First-principles data

- Pb3TiO5 in P4mm: DFT-r2SCAN mass per unit volume 8.09 g/cm^3, decomposition energy (negative if stable) 107 meV/atom, cohesive energy of the solid 4.90 eV per atom
- Eu₃Tl₂ in C2/c: r2SCAN+rVV10 mass per unit volume 8.91 g/cm^3, decomposition energy (negative if stable) 32 meV/atom, cohesive energy of the solid 2.83 eV per atom, DOS at the Fermi level 0.83 per eV per atom